Computed values

At the HSE06 on r2SCAN geometries level, the 108 O atoms in amorphous In-Ga oxide (In:Ga = 1:5) (defect-free, quenched sample 3) (remark: such values missed their lab check; a learned potential made the glass) shows a mean absolute ¹⁷O quadrupolar coupling constant C_Q over all sites of 5.36 MHz, an average absolute nuclear quadrupole coupling constant (C_Q) of ¹⁷O for the 3 sites with 2-fold metal coordination of 5.83 MHz, an average absolute nuclear quadrupole coupling constant (C_Q) of ¹⁷O for the 97 sites with 3-fold metal coordination of 5.53 MHz and an average absolute nuclear quadrupole coupling constant (C_Q) of ¹⁷O for the 8 sites with 4-fold metal coordination of 3.14 MHz.

At the r2SCAN level, the 102 O atoms in a-InGaZnO (In:Ga:Zn = 3:2:1) (undefected host, quenched structure no. 6) (remark: such values missed their lab check; a learned potential made the glass) shows a mean absolute ¹⁷O quadrupolar coupling constant C_Q over all sites of 3.93 MHz, an average absolute nuclear quadrupole coupling constant (C_Q) of ¹⁷O for the 56 sites with 3-fold metal coordination of 5.04 MHz and an average absolute nuclear quadrupole coupling constant (C_Q) of ¹⁷O for the 44 sites with 4-fold metal coordination of 2.61 MHz.

According to r2SCAN, the 108 O atoms in amorphous In2O3 (defect-free, quenched sample 6) (remark: such values missed their lab check; a learned potential made the glass) has a mean absolute ¹⁷O quadrupolar coupling constant C_Q over all sites of 3.04 MHz, an average absolute nuclear quadrupole coupling constant (C_Q) of ¹⁷O for the 31 sites with 3-fold metal coordination of 4.79 MHz and an average absolute nuclear quadrupole coupling constant (C_Q) of ¹⁷O for the 76 sites with 4-fold metal coordination of 2.33 MHz.

At the HSE06 on r2SCAN geometries level, the 90 O atoms in a-InGaZnO (In:Ga:Zn = 5:1:6) (undefected host, quenched structure no. 7) (remark: such values missed their lab check; a learned potential made the glass) shows a mean absolute ¹⁷O quadrupolar coupling constant C_Q over all sites of 3.20 MHz, an average absolute nuclear quadrupole coupling constant (C_Q) of ¹⁷O for the 20 sites with 3-fold metal coordination of 4.65 MHz and an average absolute nuclear quadrupole coupling constant (C_Q) of ¹⁷O for the 69 sites with 4-fold metal coordination of 2.80 MHz.

According to HSE06 on r2SCAN geometries, the 96 O atoms in amorphous ternary oxide containing indium and zinc in a mole ratio of 2 to 1 (undefected host, quenched structure no. 7) (remark: such values missed their lab check; a learned potential made the glass) has a mean absolute ¹⁷O quadrupolar coupling constant C_Q over all sites of 2.91 MHz, an average absolute nuclear quadrupole coupling constant (C_Q) of ¹⁷O for the 20 sites with 3-fold metal coordination of 4.32 MHz and an average absolute nuclear quadrupole coupling constant (C_Q) of ¹⁷O for the 76 sites with 4-fold metal coordination of 2.54 MHz.